First-principles data

1. Si(111):Cl (1 Cl per top Si) after Cl → F exchange at 7.8 sites/nm², recoil ejection of SiF from the surface, COM kick to SiF along the outward normal, E_recoil = 7.584 eV, 3 Si-Si bonds to slab, group's Si at depth 1.61 Å from topmost atom, A_cell = 1.15 nm², T = 0 K, one run: r2SCAN molecular dynamics magnetic moment summed over the atomic spheres of the SiF at 118.43 fs 0.22 μ_B